Computed values

Within r²SCAN, SnWO4 in P2/c is found to have an effective electron mass at 14° to the [10−1] direction of 1.4 m_e, an effective electron mass at 14° to the [101] direction of 3.0 m_e and a conduction-band effective mass along b of 8.7 m_e.

Cr3 La1 O12 Ti4 in Im-3, no. 204 was studied in r²SCAN+U, where its ω_p equals 1.37 eV, its square root of the mean-square Fermi velocity equals 2.28 ×10⁵ m/s, its λ × ρ_0 equals 61.4 ×10⁻¹⁶ Ω m² and its spin polarisation of the current equals 100 %.

Within r²SCAN, the 99Ru Mössbauer parameters of C1 Ca1 Ga1 Ru2 in Cmcm, no. 63 is found to have a Ru IS vs. Ru metal of -0.13 mm/s, a ruthenium nuclear quadrupole coupling e²Qq of 0.33 mm/s, an EFG V_zz (Ru) of 4.23 ×10²¹ V/m² and an EFG asymmetry parameter η at the Ru site of 0.60.

Ba1 Ca1 Sn1 in P63mc, no. 186 was studied in r²SCAN, where its 5p orbital population per Ba atom (occupied states) equals 6.0, its band center ε_5p − E_VBM of occupied Ba states equals -14.01 eV, its 5s orbital population per Sn atom (occupied states) equals 1.7, its band center ε_5s − E_VBM of occupied Sn states equals -6.43 eV, its 5p orbital population per Sn atom (occupied states) equals 4.5 and its band center ε_5p − E_VBM of occupied Sn states equals -1.02 eV.

Pd1 Sn3 Y1 in Cmmm, no. 65 was studied in r²SCAN, where its worst-axis ρ_0λ equals 78.3 ×10⁻¹⁶ Ω m².

Within r²SCAN, Cl2 F1 La1 in C2/c, no. 15 is found to have a hole effective mass at 5° from the c axis of 1.1 m_e, a m_h* (5° from a*) of 8.5 m_e and a hole effective mass along the b axis of 16 m_e.

Within r²SCAN, Mo3Ni2N in P4132 is found to have an ε″ (interband, 3 eV) of 21 and an ε″ (interband, 5 eV) of 9.9.

Br8 In5 Mn1 in R3m, no. 160 was studied in r²SCAN+U+rVV10, where its energy above hull (E_hull) equals 131 meV/atom and its volumetric mass density equals 4.31 g/cm^3.

Within r²SCAN, Ir1 O6 Sb1 Zn1 in P42nm, no. 102 is found to have a 5p orbital population per Sb atom (occupied states) of 1.0, a band center ε_5p − E_VBM of occupied Sb states of -5.71 eV, a 2p orbital population per O atom (occupied states) of 5.0 and a band center ε_2p − E_VBM of occupied O states of -3.71 eV.

Within r²SCAN, Ba1 S5 U2 in P21/c, no. 14 is found to have a calculated bandgap of 0.37 eV.

Within r²SCAN+rVV10, Bi3 C2 La7 in Cmmm, no. 65 is found to have an EFG V_zz (C) of 0.38 ×10²¹ V/m² and an EFG asymmetry parameter η at the C site of 0.41.

Co1 Na2 O8 Se2 in P-1, no. 2 was studied in HSE, where its calculated direct band gap equals 4.50 eV.

LaFe2Si2 in I4/mmm was studied in r²SCAN, where its ω_p equals 2.80 eV, its square root of the mean-square Fermi velocity equals 3.14 ×10⁵ m/s, its λ × ρ_0 equals 20.5 ×10⁻¹⁶ Ω m², its lowest plasma frequency ω_p equals 2.60 eV, its largest intraband plasma frequency equals 3.17 eV and its product of resistivity and electron mean free path along the most favourable axis equals 16.4 ×10⁻¹⁶ Ω m².

Within r²SCAN, pentacopper silicide in P-62m, no. 189 is found to have a C11 of 223 GPa, a C12 of 162 GPa, a C13 of 109 GPa, a C33 of 294 GPa and a C44 of 53.7 GPa.

Cl1 O4 Rb1 S1 Zn1 in P21/c, no. 14 was studied in r²SCAN + SOC, where its valence-band spin-splitting energy equals 0.00 meV, its spin-splitting coefficient α_VB equals 0.00 eV Å, its magnitude of the conduction-band spin splitting equals 0.00 meV and its coefficient α of the linear-in-k spin splitting in the conduction band equals 0.00 eV Å.

Within HSE, Ba1 In1 Li1 Sb2 in I-4m2, no. 119 is found to have a calculated bandgap of 0.45 eV.

Ge2 O1 Sc4 in I4/mmm, no. 139 was studied in r²SCAN, where its C11 equals 217 GPa, its C12 equals 52.7 GPa, its C13 equals 56.3 GPa, its C33 equals 168 GPa, its C44 equals 47.9 GPa and its C66 equals 71.0 GPa.

In2 O5 Pb1 in Cmcm, no. 63 was studied in r²SCAN, where its mean atoms-in-molecules (AIM) charge on Pb equals 2.15 e, its mean atoms-in-molecules (AIM) charge on In equals 1.99 e and its mean atoms-in-molecules (AIM) charge on O equals -1.22 e.

Within r²SCAN+rVV10, Cs1 S4 Y1 in P4/nbm, no. 125 is found to have an avg. Bader vol. (Cs) of 36.6 Å^3, an avg. Bader vol. (Y) of 14.2 Å^3 and an avg. Bader vol. (S) of 25.0 Å^3.

Within r²SCAN+rVV10, As1 La6 Sb2 Se3 in C2/m, no. 12 is found to have a C44 of 70.7 GPa, a C55 of 30.1 GPa, a C66 of 26.4 GPa, a C15 of 20.5 GPa, a C25 of -10.4 GPa and a C35 of -8.0 GPa.

Within r²SCAN shifted to the HSE06 gap, CuGaGeS4 in I-4 is found to have an index of refraction at 589 nm for light polarized perpendicular to the c-axis of 2.79 and a refractive index for 589 nm light polarised parallel to the c-axis of 2.70.

Within r²SCAN, Co1 Cr1 Mn2 N1 in P4/mmm, no. 123 is found to have a real permittivity ε′ at 633 nm of 5.9 and an imaginary part of the dielectric constant at a wavelength of 633 nm of 18.

Within r²SCAN, PtGaS in P21 is found to have an effective electron mass at 11° to the [10−1] direction of 0.48 m_e, a conduction-band effective mass along b of 0.57 m_e and an effective electron mass at 12° to the [101] direction of 1.9 m_e.

Within r²SCAN, Th2SbN2 in I4/mmm is found to have a modulus of the antimony nuclear quadrupole coupling e²Qq/h of 476 MHz, a highest-frequency Sb NQR line of 143 MHz, an EFG V_zz (N) of 0.51 ×10²¹ V/m², an EFG asymmetry parameter η at the N site of 0.00, a modulus of the nitrogen nuclear quadrupole coupling e²Qq/h of 0.250 MHz and a highest-frequency N NQR line of 0.187 MHz.